At the LDA level, K<sub>2</sub>RbIrH<sub>6</sub> (Fm-3m) shows a formation energy per atom of -0.49 eV atom⁻¹.
According to GGA-PBEsol, Sc<sub>3</sub>Pd<sub>2</sub>Pt (P4/mmm) has a formation energy per atom of -1.01 eV atom⁻¹.